First-principles data

[r2SCAN+D3(BJ)-ATM] Cs3Na3H4F2 (Amm2) (remark: doubtful: the cell and its end members may not have kept one structure): energy of mixing ΔE_mix (reference states: Cs3H2F and Na3H2F, both in space group I4/mmm) = 146.1 meV per atom